compound & symmetry & system & method & result \\
\hline
Na$_{4}$MnN$_{3}$ & C2/c, #15 & - & DFT-r2SCAN & m$_{h}$* (∥ c) 1.5 m_e; hole effective mass along a* 17 m_e; b-axis hole effective mass 35 m_e \\
TbCr2Si2 & I4/mmm & - & DFT-r2SCAN & avg. Im ε$_{inter}$ for λ from 800 to 2500 nm 19 \\
C$_{16}$H$_{14}$O$_{2}$S & P$\bar{1}$, #2 & - & r2SCAN+rVV10 & electric field gradient V$_{zz}$ at S -19.7 ×10²¹ V/m²; quadrupole asymmetry parameter for sulfur 0.22; S quadrupolar coupling constant C$_{Q}$ (absolute value) 33.0 MHz; highest S NQR frequency 16.6 MHz \\
KPb$_{2}$MnBr$_{8}$ & P2/m, #10 & - & r2SCAN+U+rVV10 & calculated band gap 0.00 eV \\
La$_{2}$MgAlTe$_{5}$ & Cmc2$_{1}$, #36 & - & r2SCAN+rVV10 & Al quadrupolar coupling constant C$_{Q}$ (absolute value) 2.95 MHz; highest Al NQR frequency 0.839 MHz \\
monoclinic C20H15AuN2Sn & C2/c & - & r2SCAN+rVV10 & formation energy 0.10 eV per atom \\
Pd2AgCd3 & P4/mmm & - & DFT-r2SCAN & number of electrons in occupied 4d states per Pd atom 9.6; mean energy of the filled palladium 4d states measured from the Fermi level -2.87 eV; number of electrons in occupied 4d states per Ag atom 9.9; mean energy of the filled silver 4d states measured from the Fermi level -5.17 eV; number of electrons in occupied 4d states per Cd atom 10; mean energy of the filled cadmium 4d states measured from the Fermi level -9.25 eV \\
VCrB & Cmcm, #63 & - & DFT-r2SCAN & avg. Im ε$_{inter}$ for λ from 800 to 2500 nm 34 \\
BaIrF6 & R-3 & - & DFT-r2SCAN & effective mass of electrons 9.00 m_e \\
Ta$_{3}$Mn$_{4}$Al & P4/mmm, #123 & - & r2SCAN + SOC & MAE per unit volume -4.08 MJ/m³; E$_{MAE}$ -1.5 meV per magnetic atom; total spin magnetisation (μ₀M_spin) 0.57 T \\
Ta$_{2}$Co$_{3}$Ru$_{3}$ & Pmmm, #47 & - & DFT-r2SCAN & elastic constant C$_{44}$ 155 GPa; elastic constant C$_{55}$ 171 GPa; elastic constant C$_{66}$ 173 GPa \\
Mg2Au4Ga & C2/m & - & DFT-r2SCAN & R(450 nm) 72 %; R(550 nm) 73 %; R(633 nm) 70 %; R(650 nm) 70 % \\
Ni$_{4}$AuSe$_{8}$ & F$\bar{4}$3m, #216 & - & DFT-r2SCAN & colour parameter L* 74; CIELAB red-green coordinate a* 3; b* value 4; C* value in CIELAB color space 5 \\
Au$_{4}$SnBi$_{2}$Sb & I4/mmm, #139 & 121Sb Mössbauer parameters & r2SCAN+rVV10 & Sb isomer shift δ (vs. InSb) -2.23 mm/s; quadrupolar coupling constant at the Sb nucleus -0.48 mm/s \\
Fe2GaSi & P4/mmm & - & DFT-r2SCAN & mean net atomic charge of Fe from Bader analysis -0.38 e; mean net atomic charge of Ga from Bader analysis 0.30 e; mean net atomic charge of Si from Bader analysis 0.47 e \\
CsBrF4 & Immm & - & DFT-r2SCAN & formation energy -1.75 eV per atom \\
cesium hexachlorotantalate (CsTaCl$_{6}$) & C2/c, #15 & - & r2SCAN+rVV10 & Ta quadrupolar coupling constant C$_{Q}$ (absolute value) 90.4 MHz; highest Ta NQR frequency 19.0 MHz \\
FePtO4 & I41md & - & r2SCAN+U & resistivity–mean free path product along the worst axis 116 ×10⁻¹⁶ Ω m²; degree of transport spin polarisation -99 % \\
GaAlBi$_{2}$ & I$\bar{4}$2d, #122 & - & r2SCAN+rVV10 & formation energy 0.02 eV per atom \\
herderite (CaBe(PO$_{4}$)F) & - & - & DFT-r2SCAN & P–O nearest-neighbor distance 1.52 Å; Be–F nearest-neighbor distance 1.56 Å; Ca–O nearest-neighbor distance 2.34 Å \\
Hf$_{6}$InBi & Pm$\bar{3}$, #200 & - & DFT-r2SCAN & shear modulus μ 33.0 GPa; elastic modulus 90.2 GPa; ν 0.36; density 13.2 g/cm3; hydrostatic bulk modulus 111 GPa; universal anisotropy 4.1 \\
MgHgSnS$_{4}$ & Imma, #74 & - & r2SCAN + SOC & SOC-induced valence-band spin splitting 0.00 meV; valence-band spin-splitting constant 0.00 eV Å; CB spin splitting 0.00 meV; SOC-induced spin-splitting parameter α (conduction band) 0.00 eV Å \\
Na2BaTiSe4 & I-42m & - & DFT-HSE06 & calculated direct band gap 2.53 eV; calculated E$_{gap}$ with SO coupling 2.51 eV \\
Rb2CaEuBi2 & P-4m2 & - & r2SCAN+rVV10 & maximum integrated spin magnetization within an atomic sphere 6.94 μB \\
Ca$_{2}$SnBr$_{6}$ & R$\bar{3}$m, #166 & - & r2SCAN+rVV10 & n-type DOS effective mass 0.76 m_e; effective density of states in the conduction band at room temperature 1.7e+19 cm^-3; energy offset of the second conduction band from the first 1.32 eV; m$_{h}$ 3.0 m_e; hole DOS mass m$_{dh}$ 8.8 m_e; hole effective density of states (Nv) at room temperature 6.6e+20 cm^-3 \\
V2O4F & Cc & - & DFT-HSE06 & calculated direct band gap 2.85 eV \\
Ni$_{2}$Sn$_{3}$ & P6$_{3}$/mmc, #194 & - & DFT-r2SCAN & R(450 nm) 60 %; R(550 nm) 64 %; R(633 nm) 61 %; R(650 nm) 60 % \\
C$_{7}$H$_{17}$Cl$_{3}$NOTa & P$\bar{1}$, #2 & - & r2SCAN+rVV10 & mean net atomic charge of N from Bader analysis -1.20 e; mean net atomic charge of H from Bader analysis 0.03 e; mean net atomic charge of Ta from Bader analysis 2.66 e; mean net atomic charge of C from Bader analysis 0.15 e; mean net atomic charge of O from Bader analysis -1.11 e; mean net atomic charge of Cl from Bader analysis -0.64 e \\
K$_{4}$IrO$_{4}$ & C2/m, #12 & - & DFT-HSE06 & calculated band gap 2.40 eV \\
C$_{5}$H$_{6}$O$_{4}$ & P$\bar{1}$, #2 & - & r2SCAN+rVV10 shifted to the HSE06 gap & principal refractive index at 589 nm (54° from a) 1.55; principal refractive index at 589 nm (6° from b) 1.63; n(589 nm) at 32° from c 1.87 \\
Mg$_{2}$ZrPt & F$\bar{4}$3m, #216 & - & DFT-r2SCAN & formation energy -0.62 eV per atom \\
Y$_{6}$BiSe$_{3}$S$_{2}$ & C2/m, #12 & - & DFT-r2SCAN & electronic density of states at the Fermi level N(E$_{F}$) 0.44 per eV per atom \\